Sr6PtBi2 (P-62m, no. 189) by PET-OMat-S (machine-learned potential) → bulk modulus K 27 GPa